DFT results

free-standing (100) slab of monoclinic (P21/c) HfO2 with 6 cation layers, after adsorption of 1 HF per 27 Å² on each of the two surfaces by r2SCAN+rVV10 (remark: not checked against measurements) -> surface stress along the cell's 5.18 Å edge (positive if tensile) 0.67 N/m, surface stress perpendicular to the cell's 5.18 Å edge (positive if tensile) -0.24 N/m, magnitude of the shear surface stress along the cell's 5.18 Å edge 0.00 N/m